At the DFT-HSE06 level, cobalt chromium protactinium oxide (CoCrPaO6) (No. 2) shows a sizes of the largest moments within atomic spheres (Co) of 2.59 μB and a sizes of the largest moments within atomic spheres (Cr) of 0.88 μB. At the r2SCAN+rVV10 shifted to the HSE06 gap level, (C2H10N2)(C4H2O4) (P-1) shows a refractive index at 589 nm (at 25° from c) of 1.51, a refractive index at 589 nm (at 12° from b) of 1.65 and a refractive index at 589 nm (at 44° from a) of 1.83. According to r2SCAN+rVV10 shifted to the HSE06 gap, Tl2BiInCl6 (R3) has a refractive index at 589 nm (across c) of 2.28 and a refractive index at 589 nm (along c) of 2.30. According to DFT-r2SCAN, barium palladium germanide (BaPd4Ge4) (No. 87) has a bulk modulus of 92 GPa. At the r2SCAN+U level, cobalt technetium oxide (CoTcO5) (No. 15) shows a formation energy of -1.4 eV/atom. At the r2SCAN+rVV10 level, sodium gadolinium selenide (NaGdSe2) (No. 166) shows an electron effective mass of 0.62 m_e. At the DFT-r2SCAN level, AgMn2S4 (Fd-3m) shows a plasma frequency of 2.21 eV, a rms Fermi velocity of 3.16 ×10⁵ m/s, a resistivity times mean free path of 34.6 ×10⁻¹⁶ Ω m² and a spin polarisation of current of 100 %. At the DFT-HSE06 level, Rb4La3SbS8 (R-3m) shows a theoretical band gap of 2.8 eV. At the DFT-r2SCAN level, gadolinium bismuth oxide (GdBiO3) (No. 8) shows a distance to the next valence band of its spin of 0.01 eV. At the DFT-r2SCAN level, lanthanum chromium tin sulfide (La6CrSn2S14) (No. 1) shows an elastic constant (C45) of 1.3 GPa, an elastic constant (C46) of 2.9 GPa and an elastic constant (C56) of 0.0 GPa. At the DFT-r2SCAN level, rubidium silver fluoride (Rb3AgF6) (No. 14) shows a nearest neighbours (Ag–F) of 2.08 Å and a nearest neighbours (Rb–F) of 2.68 Å. At the r2SCAN+rVV10 level, magnesium manganese telluride (Mg2MnTe3) (No. 9) shows an electron density of states mass of 1.3 m_e, an effective density of conduction states at 300 K of 3.6e+19 per cm³, a distance to the next conduction band of its spin of 0.03 eV, a hole mass of 1.7 m_e, a hole density of states mass of 4.9 m_e and an effective density of valence states at 300 K of 2.7e+20 per cm³. At the DFT-r2SCAN level, the Ca-Sc-Ag-In compound CaScAgIn (No. 216) shows a states at the Fermi level per eV per atom of its element (Ca 3d) of 0.36, a states at the Fermi level per eV per atom of its element (Sc 3d) of 1.00, a states at the Fermi level per eV per atom of its element (Ag 4d) of 0.067, a states at the Fermi level per eV per atom of its element (In 5s) of 0.013 and a states at the Fermi level per eV per atom of its element (In 5p) of 0.58. At the r2SCAN+rVV10 level, rubidium sodium protactinium sulfide (RbNaPaS3) (No. 11) shows a mean Bader basin volume (Rb) of 26.8 Å³, a mean Bader basin volume (Na) of 10.2 Å³, a mean Bader basin volume (Pa) of 20.8 Å³ and a mean Bader basin volume (S) of 34.4 Å³. According to DFT-r2SCAN, lithium lanthanum iridium germanide (LiLa2Ir4Ge3) (No. 115) has an interband ε2 (0.5 eV) of 40, an interband ε2 (0.75 eV) of 30, an interband ε2 (1 eV) of 19, an interband ε2 (1.25 eV) of 23, an interband ε2 (1.5 eV) of 22 and an interband ε2 (2 eV) of 19. According to DFT-r2SCAN, FeAl (Cmmm) has a states at the Fermi level per eV per atom of its element (Fe 3d) of 0.44 and a states at the Fermi level per eV per atom of its element (Al 3p) of 0.12.